Q: What does r²SCAN+rVV10 give for the reaction Se-Se + HCl → Se-Cl + H-Se of one molecule with one Se-Se bond in amorphous As2Se3 (at one 2.36 Å bond picked for a low transition state, with the attacked Se bonded to 1 Se and 1 As, and the leaving Se to 1 Se and 1 As at an angle of 99° to the bond, before the molecule comes) (remark: a learned potential made the glass)?
A: The net atomic charge on the attacked Se (Bader) is -0.18 e and the Bader charge on the leaving Se atom is -0.15 e.